Simulation summary

crystal & space group & system & functional & remark & ¹⁷O HFC principal value A_ii (lowest in magnitude) [MHz] & ¹⁷O A-tensor eigenvalue of intermediate magnitude [MHz] & largest-magnitude principal value of the ¹⁷O hyperfine tensor [MHz] & A_iso^core(¹⁷O) [MHz] \\
\hline
monoclinic HfO2 & No. 14 & Y_Hf-Ti_Hf, charge 0, spin 1/2, about C1 symmetry, nucleus: O with 1 Ti at 1.87 Å, 1 Hf at 2.13 Å and 1 Y at 2.46 Å, 2.26 Å from the atom with the most spin & HSE06 & a lower, rearranged state exists & 4.36 & 5.79 & -130 & 39.3 \\
monoclinic ZrO2 & No. 14 & Sc_Zr-Nb_Zr, charge +1, spin 1/2, about C1 symmetry, nucleus: O with 3 Zr at 2.04 to 2.18 Å, 2.87 Å from the atom with the most spin & HSE06 & a lower, rearranged state exists & 0.48 & 0.86 & -16.4 & 4.74 \\
alpha-Al2O3 & R-3c & Ge on Al's site next to Hf on Al's site, charge -1, spin 1/2, about C3 symmetry, nucleus: O with 2 Al at 1.78 to 1.79 Å and 1 Hf at 2.00 Å, 2.66 Å from the atom with the most spin, mean of 3 alike & HSE06 & - & -1.19 & -1.31 & -9.82 & 1.87 \\
low quartz (SiO2) & - & S_O-P_Si, charge 0, spin 1/2, about C1 symmetry, nucleus: O with 1 P at 1.63 Å and 1 Si at 1.64 Å, 1.63 Å from the atom with the most spin & HSE06 & this charge is never the stable one & -63.3 & -65.4 & -142 & 19.9 \\
HfZrO4 & Pc & S on O's site, polar orthorhombic phase, Hf and Zr in alternate (001) planes, charge -1, spin 1/2, on the O site with 1 Hf and 2 Zr at a mean 2.11 Å, about C1 symmetry, nucleus: O with 2 Zr at 2.01 to 2.28 Å and 1 Hf at 2.07 Å, 2.28 Å from the atom with the most spin & HSE06 & - & -2.00 & -2.89 & -9.16 & 0.65 \\